Relaxed structures from a DFT study of Y on Zr's site next to a vacancy of O in ZrSiO4 (I41/amd)

They can include metastable forms, forms that only their symmetry keeps from distorting, and reference structures, such as a clean host or a free molecule. Many lattices were held, and may come from another functional. Learned potentials proposed many of the starting structures, and made any amorphous part.

A supercell with the defect (119 O, 30 Si, 1 Y and 29 Zr atoms, net moment 1 μB), relaxed in HSE06:
179
Lattice="-9.9342 3.3114 -8.982 3.3114 9.9342 8.982 9.9342 -3.3114 -8.982" pbc="T T T"
Si 0 1.665 -15.688
O -1.226 1.656 -14.636
O 1.225 1.659 -14.635
Zr -3.33 1.655 -14.217
O 3.338 -0.431 -13.789
O -0.006 3.742 -13.144
Zr 0.002 1.652 -12.692
O -4.527 1.665 -12.301
O -2.092 1.66 -12.307
O 2.1 1.655 -12.304
O 2.087 4.945 -11.656
Zr 6.606 -1.662 -11.238
Si -3.306 1.664 -11.227
Si 3.317 1.653 -11.227
Zr 0.002 4.973 -11.228
O 0.002 0.44 -10.794
O -6.6 2.873 -10.813
O 0.001 2.873 -10.804
O 3.319 0.43 -10.155
O -3.296 2.882 -10.152
O 3.309 7.04 -10.227
O 3.316 2.866 -10.149
Si 6.631 1.65 -9.733
Si 0.007 1.659 -9.723
Zr -3.314 4.97 -9.73
Zr 3.312 4.967 -9.738
O 5.426 -1.653 -9.317
O 7.877 -1.701 -9.299
O -5.429 4.968 -9.321
O -1.221 4.979 -9.314
O 1.211 4.966 -9.324
O 5.413 4.957 -9.319
O 5.417 1.645 -8.653
O -1.207 1.662 -8.646
O 1.224 1.651 -8.65
O 1.122 8.305 -8.627
Si 6.64 -1.659 -8.236
Zr 3.319 1.635 -8.239
Zr -3.298 1.659 -8.228
Si -6.642 4.961 -8.237
Si 0 4.974 -8.241
Y 3.309 8.215 -8.211
O 3.313 -0.453 -7.817
O 3.315 3.677 -7.798
O -3.312 3.754 -7.817
O 3.311 6.076 -7.839
O -3.324 6.183 -7.818
O 6.64 -0.437 -7.163
O 6.626 3.743 -7.159
O 0.003 3.755 -7.169
O -6.64 6.185 -7.166
O -0.001 6.186 -7.155
O -6.616 3.758 -7.145
O 6.623 6.177 -7.149
Zr 0.008 1.66 -6.749
Zr 6.62 1.652 -6.738
Si 3.313 4.901 -6.736
Si -3.311 4.969 -6.739
Zr -0.007 8.287 -6.74
O 2.096 1.636 -6.313
O 4.536 1.629 -6.314
O 8.723 1.633 -6.327
O -4.524 1.655 -6.32
O -2.089 1.661 -6.313
O -4.538 8.277 -6.311
O -2.104 8.28 -6.318
O 2.059 8.327 -6.237
O 4.56 8.326 -6.236
O 2.097 4.943 -5.655
O 4.529 4.942 -5.655
O -4.525 4.975 -5.658
O -2.094 4.968 -5.663
O 8.718 4.966 -5.656
Zr 0.002 4.985 -5.254
Si 3.315 1.646 -5.242
Si 9.933 1.646 -5.238
Si -3.311 1.66 -5.242
Zr -6.605 4.964 -5.237
Zr 6.621 4.968 -5.239
Si -3.315 8.279 -5.237
Si 3.309 8.299 -5.208
O 6.626 0.437 -4.822
O -0.002 0.452 -4.836
O 0.003 2.893 -4.849
O 6.629 2.869 -4.825
O -6.623 7.062 -4.829
O -0.014 7.068 -4.817
O 6.632 7.058 -4.813
O -0.028 9.51 -4.808
O 3.311 0.436 -4.155
O -3.32 2.876 -4.163
O 3.323 2.866 -4.165
O 9.938 2.869 -4.168
O -3.309 7.061 -4.16
O -3.319 9.496 -4.158
O 3.311 7.065 -4.145
O 3.311 9.508 -4.118
Si 0 1.678 -3.781
Si 6.627 1.655 -3.745
Zr -3.307 4.97 -3.744
Zr 3.311 4.968 -3.747
Zr 9.932 4.968 -3.74
Si -6.624 8.275 -3.743
Si -0.006 8.286 -3.741
Si 6.623 8.279 -3.741
O -5.398 4.97 -3.322
O -1.217 4.983 -3.331
O 1.217 4.989 -3.331
O 5.399 4.966 -3.327
O 7.832 4.963 -3.323
O -1.218 1.7 -2.699
O 1.217 1.698 -2.698
O 5.408 1.654 -2.668
O 7.841 1.658 -2.665
O -5.402 8.26 -2.673
O -1.219 8.283 -2.657
O 1.213 8.283 -2.664
O 5.408 8.28 -2.66
O 7.839 8.273 -2.658
Zr 3.327 1.646 -2.258
Si 0 5.007 -2.26
Si 6.612 4.965 -2.247
Zr -3.314 8.279 -2.242
Zr 3.311 8.273 -2.235
O -3.296 3.74 -1.824
O 3.292 3.738 -1.825
O 9.918 3.757 -1.834
O -3.303 6.178 -1.827
O 3.306 6.176 -1.824
O 9.904 6.187 -1.835
O -3.299 10.376 -1.828
O 6.597 3.746 -1.174
O -0.001 3.783 -1.186
O -0.002 6.202 -1.163
O 6.604 6.184 -1.172
O 0.018 10.379 -1.17
Zr -0.001 1.723 -0.866
Zr 0 8.296 -0.75
Si 3.298 4.958 -0.75
Si 9.882 4.973 -0.748
Zr 6.623 8.271 -0.747
Si -3.265 11.593 -0.744
O 2.054 1.609 -0.317
O -2.09 8.282 -0.325
O 2.094 8.274 -0.328
O 4.528 8.273 -0.326
O -2.083 4.96 0.325
O 2.077 4.958 0.325
O 4.509 4.961 0.333
O 8.649 4.964 0.309
O -2.032 11.587 0.313
O -4.439 11.612 0.359
Zr -0.002 4.988 0.75
Si -3.311 8.276 0.749
Zr 6.603 4.964 0.75
Si 3.31 8.274 0.753
O -0.001 2.786 1.115
O -0.001 7.056 1.175
O 6.618 7.056 1.168
O 0.009 9.492 1.168
O 3.304 7.056 1.829
O 9.924 7.071 1.836
O 3.31 9.492 1.828
Zr 3.309 4.964 2.248
Si 0.001 8.279 2.249
Si 6.617 8.271 2.248
Zr -3.311 11.59 2.244
O 1.209 4.942 2.655
O 1.217 8.276 3.327
O 5.4 8.273 3.325
O 7.832 8.281 3.328
Zr 3.309 8.284 3.75
O 3.302 6.188 4.168
O 0 10.378 4.821
Zr 6.616 8.276 5.248
O 2.091 8.327 5.66
O 4.525 8.325 5.66
Si 3.308 8.318 6.748
O 3.309 9.571 7.811
